First-principles data

Formula  Space group  Functional  Result
MgV2O2F6  P1, no. 1  r2SCAN+U  average Bader charge of Mg 1.80 e; average Bader charge of V 2.30 e; average Bader charge of O -0.91 e; average Bader charge of F -0.76 e
LaNiPdSi2  I-4m2, no. 119  r²SCAN  average Bader charge of La 1.56 e; average Bader charge of Ni -0.35 e; average Bader charge of Pd -0.93 e; average Bader charge of Si -0.15 e
Nd4MgRu  F-43m  r²SCAN  average Bader charge of Nd 0.69 e; average Bader charge of Mg -0.65 e; average Bader charge of Ru -2.09 e
C24H24CoN6O4  P-1, no. 2  r2SCAN+rVV10  average Bader charge of N -0.97 e; average Bader charge of H 0.06 e; average Bader charge of Co 1.47 e; average Bader charge of C 0.33 e; average Bader charge of O -1.27 e
Na3NpF8  I4/mmm, no. 139  r2SCAN+U  average Bader charge of Na 0.92 e; average Bader charge of Np 3.08 e; average Bader charge of F -0.73 e
Hf4AuC2Bi  P-6m2  r²SCAN  average Bader charge of Hf 1.72 e; average Bader charge of Au -1.42 e; average Bader charge of C -2.28 e; average Bader charge of Bi -0.91 e
C4H14N16O2  P-1, no. 2  r2SCAN+rVV10  average Bader charge of C 1.46 e; average Bader charge of H 0.48 e; average Bader charge of O -0.64 e; average Bader charge of N -0.71 e
LaMgMnSnO6  Pc  r2SCAN+U  average Bader charge of La 2.14 e; average Bader charge of Mg 1.77 e; average Bader charge of Mn 1.82 e; average Bader charge of Sn 2.52 e; average Bader charge of O -1.38 e